{"formula": "single Sr atom on freestanding pristine monolayer 1T-PtS2", "case": "at the transition state for passing through", "xc": "r2SCAN+rVV10", "sheet deformation energy [eV]": 7.47}
{"formula": "amorphous In-Ga-Zn oxide (In:Ga:Zn = 3:1:2)", "case": "Ga atom (bonded to 4 O; 2.89 Å from the defect) at an O vacancy (charge +2; the missing O was bonded to 1 In, 1 Ga and 2 Zn; nearest metals Zn at 2.3 Å, In at 2.7 Å, Zn at 2.7 Å, Ga at 2.9 Å and Ga at 3.3 Å)", "xc": "HSE06 on r2SCAN geometries", "remark": "such values missed their lab check; a learned potential made the glass", "⁷¹Ga NMR quadrupolar coupling parameter C_Q [MHz]": 19.8}
{"formula": "an O vacancy near the interface of amorphous SiO2 on amorphous InGaZnO4 (model 2)", "case": "2.9 Å into the amorphous SiO2 from interface 1, at a site bonded to 2 Si, Fermi level at the VBM of amorphous InGaZnO4, against O2 molecules", "xc": "r²SCAN", "remark": "one site in one model; includes a wider rearrangement of the stack; the carrier is trapped on other atoms nearby; not checked against measurements", "defect formation energy E_f for q = 0 [eV]": 3.32}
{"formula": "gas-phase dissociative ionization e⁻ + Rh(allyl)(CO)2 → Rh(allyl)(CO) + CO⁺ + 2 e⁻", "xc": "ωB97M-V//ωB97X-D3(BJ)", "remark": "not checked against measurements", "minimum energy thermochemically required for the reaction at 0 K [eV]": 15.99}
{"formula": "the reaction AlH2Cl* → AlH2* + Cl* on Cu(111)", "xc": "harmonic transition-state theory on RPBE//rev-vdW-DF2", "log10(k1/s⁻¹), forward step, T = 200 °C": 4.8, "log10(k1/s⁻¹), forward step, T = 300 °C": 6.2, "log10(k1/s⁻¹), forward step, T = 400 °C": 7.2, "log10 of the reverse rate constant in s⁻¹ at 300 °C, per site at unit coverages": 12.0, "log10 of the reactive sticking coefficient at 300 °C": -2.1}
{"formula": "Si–N bond cleavage by aqueous H2F3⁻ in the silicon nitride cluster model Si(NH2)2F-NHSiH3", "case": "3 further explicit waters, etchant at 1 mol/L, associative path", "xc": "ωB97M-V/SMD//B3LYP-D4", "remark": "this method missed its lab check", "electronic energy change from the isolated reactants to the product complex [kJ mol⁻¹]": -159.0}
{"formula": "dissociative electron ionization of gaseous Ca(allyl) to the allyl cation, a neutral calcium atom and 2 electrons", "xc": "B2GP-PLYP-D3(BJ)//ωB97X-D3(BJ)", "remark": "not checked against measurements", "minimum energy thermochemically required for the reaction at 0 K [eV]": 9.44}
{"formula": "non-crystalline In–Ga–Zn oxide with [In]:[Ga]:[Zn] = 2:2:1", "case": "In atom (bonded to 5 O at 2.02 to 2.29 Å), defect-free, quenched sample 1", "xc": "HSE06 on r2SCAN geometries", "remark": "such values missed their lab check, which had only other elements; a learned potential made the glass", "nuclear quadrupole interaction constant C_Q(¹¹⁵In) [MHz]": -199}
{"formula": "Ga2O3 in the amorphous phase", "case": "Ga atom (bonded to 5 O; 2.90 Å from the defect) at an O vacancy holding one H (charge -1; as H on metal; the missing O was bonded to 3 Ga; nearest metals Ga at 1.3 Å, Ga at 1.8 Å, Ga at 2.5 Å, Ga at 3.0 Å and Ga at 3.1 Å)", "xc": "HSE06 on r2SCAN geometries", "remark": "such values missed their lab check; a learned potential made the glass; metals trap two of the electrons, and in HSE06 such forms are almost never as stable as charge +1", "⁷¹Ga NMR quadrupolar coupling parameter C_Q [MHz]": 17.2}
{"formula": "Pt(PF3)4 dissociation into Pt(PF3)3 and PF3 on the Si-terminated (011) surface of PtSi (lattice axes b < a < c)", "xc": "harmonic transition-state theory on rev-vdW-DF2", "remark": "this method missed its lab check on barriers; DFT didn't follow the whole path", "log10(k1/s⁻¹), forward step, T = 200 °C": 7.6, "log10(k1/s⁻¹), forward step, T = 300 °C": 8.5, "log10(k1/s⁻¹), forward step, T = 400 °C": 9.0, "log10 of the reverse rate constant in s⁻¹ at 300 °C, per site at unit coverages": 1.6, "log10 of the reactive sticking coefficient at 300 °C": -4.7}
{"formula": "polar orthorhombic (Pca21) ZrO2 with Sb on 6.25% of the cation sites and compensating vacancies on 1.56% of the O sites", "case": "stress-free, one quasi-random Zr30Sb2O63 cell, uniform polarization reversal with the polar and spacer layers swapping roles", "xc": "PBEsol", "remark": "the same calculation in r2SCAN+rVV10 missed its lab check; real films switch at far lower fields", "intrinsic switching field from the maximum slope of the energy path, forward [MV/cm]": 11.1, "backward-switching intrinsic Ec, from the steepest gradient of the energy–polarization path [MV/cm]": 7.7}
{"formula": "CH2C(C)CH adsorbed on Ru(0001) with a precoverage of 3.9 CN nm⁻²", "case": "1.02 nm² cell", "xc": "RPBE//rev-vdW-DF2", "remark": "the same calculation in rev-vdW-DF2 missed its lab check on clean surfaces", "formation energy with CH4(g) and H2(g) as reference states [eV]": 6.07, "change in adsorption energy relative to the clean surface (positive = weaker binding) [eV]": 0.66}
{"formula": "gas-phase electron-impact dissociative ionization Os(OH)3 + e⁻ → OH⁺ + Os(OH)2 + 2e⁻", "xc": "r2SCAN-D4//ωB97X-D3(BJ)", "remark": "not checked against measurements; includes a large, rough spin-orbit shift; a ground state's spin is unsure", "minimum energy thermochemically required for the reaction at 0 K [eV]": 16.59}
{"formula": "nonpolar orthorhombic Pbcn polymorph of Hf0.5Zr0.5O2", "case": "clamped to the polar phase's (111) plane at +3% biaxial strain, in its own lowest orientation, one quasi-random Hf16Zr16O64 cell", "xc": "PBEsol", "remark": "not checked against measurements", "smallest pseudocubic lattice constant [Å]": 5.034, "intermediate-length cell edge in the pseudocubic setting [Å]": 5.203, "longest pseudocubic axis [Å]": 5.572}
{"formula": "C", "sg": "P6_3/mmc, hexagonal", "case": "graphitic structure, in tension along [0001], other stresses relaxed", "xc": "optB88-vdW", "remark": "not checked against measurements", "critical engineering strain εc at peak tensile stress [%]": 17.5}
{"formula": "HfO2(-111) (monoclinic, clean surface)", "case": "one impact of a neutral 35 eV Ar atom, incident along the normal, aimed at a point 0.1 Å from the middle of the widest gap between the top atoms, on a line that passes 0.30 Å from O 2.0 Å below the top and 1.78 Å from Hf 1.5 Å below the top, slab at 0 K, depths below the host's highest atom, negative above it", "xc": "r2SCAN molecular dynamics", "remark": "one trajectory, not a mean", "slab KE at t = 200.7 fs [eV]": 10.91}